Computed values

CsCl-type NpAs (Pm-3m) | r2SCAN (remark: doubtful) | elastic stiffness constant C11: 116.3 GPa | elastic stiffness constant C12: 58.44 GPa | elastic stiffness constant C44: -22.80 GPa
VAuAg2S4 (I-42m) | MACE-MPA-0 (machine-learned potential) | elastic stiffness constant C11: 60.26 GPa | elastic stiffness constant C12: 46.18 GPa | elastic stiffness constant C13: 45.05 GPa | elastic stiffness constant C33: 60.08 GPa | elastic stiffness constant C44: 12.66 GPa
TiSnPtS6 (R3) | rVV10 (remark: doubtful: the cell is unstable against strain in DFT) | elastic stiffness constant C11: -58.35 GPa | elastic stiffness constant C12: 208.6 GPa | elastic stiffness constant C13: 18.57 GPa | elastic stiffness constant C33: 33.16 GPa | elastic stiffness constant C44: 5.89 GPa
Ni3Co5Fe8 (P4mm) | PET-OMat-S (machine-learned potential) | elastic stiffness constant C11: 153.9 GPa | elastic stiffness constant C12: 157.8 GPa | elastic stiffness constant C13: 126.4 GPa | elastic stiffness constant C33: 193.3 GPa | elastic stiffness constant C44: 104.3 GPa
InZn2Sb2 (P-3m1) | SevenNet-0 (machine-learned potential) | elastic stiffness constant C11: 41.20 GPa | elastic stiffness constant C12: 19.78 GPa | elastic stiffness constant C13: 22.14 GPa | elastic stiffness constant C33: 31.70 GPa | elastic stiffness constant C44: -1.29 GPa
Zn2SnCdTe4 (I-4) | PBEsol (remark: doubtful: the cell is unstable against strain in DFT) | elastic stiffness constant C11: 51.67 GPa | elastic stiffness constant C12: 37.35 GPa | elastic stiffness constant C13: 35.26 GPa | elastic stiffness constant C33: 44.21 GPa | elastic stiffness constant C44: -9.07 GPa
GaCuIrV (F-43m) | PET-OMat-S (machine-learned potential) (remark: doubtful: the cell is unstable against strain in DFT) | elastic stiffness constant C11: 189.3 GPa | elastic stiffness constant C12: 193.6 GPa | elastic stiffness constant C44: 86.35 GPa
LaBaNO (R3m) | PBEsol (remark: doubtful: the cell is unstable against strain in DFT) | elastic stiffness constant C11: 140.4 GPa | elastic stiffness constant C12: 89.05 GPa | elastic stiffness constant C13: 61.07 GPa | elastic stiffness constant C33: 157.3 GPa | elastic stiffness constant C44: -4.06 GPa